Calculated properties

With DFT-r2SCAN, we obtain for Mg₃HfTi₂N₆ [C2/m] an elastic modulus c44 of 122 GPa, an elastic modulus c55 of 125 GPa, an elastic modulus c66 of 189 GPa, an elastic modulus c15 of 22.3 GPa, an elastic modulus c25 of -25.4 GPa and an elastic modulus c35 of -1.0 GPa. Calculations on Mg₂PdSn₂ [I4₁/amd] with DFT-r2SCAN yield an elastic modulus c11 of 89.3 GPa, an elastic modulus c12 of 66.1 GPa, an elastic modulus c13 of 61.8 GPa, an elastic modulus c33 of 84.9 GPa, an elastic modulus c44 of 49.9 GPa and an elastic modulus c66 of 24.9 GPa. With DFT-r2SCAN, we obtain for BaAg2F8 [I-4] an elastic modulus c11 of 39.2 GPa, an elastic modulus c12 of 26.7 GPa, an elastic modulus c13 of 20.9 GPa, an elastic modulus c33 of 34.8 GPa, an elastic modulus c44 of 9.2 GPa and an elastic modulus c66 of 11.8 GPa. With DFT-r2SCAN, we obtain for CaCo₂GeN [Cmcm] an elastic modulus c11 of 187 GPa, an elastic modulus c12 of 76.2 GPa, an elastic modulus c13 of 88.0 GPa, an elastic modulus c22 of 253 GPa, an elastic modulus c23 of 63.1 GPa and an elastic modulus c33 of 230 GPa. Calculations on FeTaMoO₆ [P4₂nm] with r²SCAN+U yield an elastic modulus c11 of 270 GPa, an elastic modulus c12 of 169 GPa, an elastic modulus c13 of 160 GPa, an elastic modulus c33 of 317 GPa, an elastic modulus c44 of 76.6 GPa and an elastic modulus c66 of 183 GPa. With DFT-r2SCAN, we obtain for Zr₁₀C₉ [C2/c] an elastic modulus c46 of -7.0 GPa. With DFT-r2SCAN, we obtain for Hf₂IrPd [C2/m] an elastic modulus c44 of 53.3 GPa, an elastic modulus c55 of 58.1 GPa, an elastic modulus c66 of 50.4 GPa, an elastic modulus c15 of 4.8 GPa, an elastic modulus c25 of -14.1 GPa and an elastic modulus c35 of 0.8 GPa. With DFT-r2SCAN, we obtain for La₂Co₂Si [C2/c] an elastic modulus c44 of 24.5 GPa, an elastic modulus c55 of 34.4 GPa, an elastic modulus c66 of 31.6 GPa, an elastic modulus c15 of 2.9 GPa, an elastic modulus c25 of 22.4 GPa and an elastic modulus c35 of -6.3 GPa. With DFT-r2SCAN, we obtain for Ti₄CSb₂P [P3̄m1] an elastic modulus c11 of 152 GPa, an elastic modulus c12 of 141 GPa, an elastic modulus c13 of 104 GPa, an elastic modulus c33 of 216 GPa, an elastic modulus c44 of 110 GPa and an elastic modulus c14 of 9.6 GPa. With r²SCAN+rVV10, we obtain for Au₂AsTe [Cm] an elastic modulus c11 of 38.2 GPa, an elastic modulus c12 of 26.7 GPa, an elastic modulus c13 of 33.7 GPa, an elastic modulus c22 of 116 GPa, an elastic modulus c23 of 62.6 GPa and an elastic modulus c33 of 78.1 GPa. Calculations on ScTa₂Al₄ [I4/mmm] with DFT-r2SCAN yield an elastic modulus c11 of 220 GPa, an elastic modulus c12 of 102 GPa, an elastic modulus c13 of 68.6 GPa, an elastic modulus c33 of 274 GPa, an elastic modulus c44 of 90.8 GPa and an elastic modulus c66 of 128 GPa. With DFT-r2SCAN, we obtain for Ti₈Sn₂Bi [C2/m] an elastic modulus c46 of 23.4 GPa.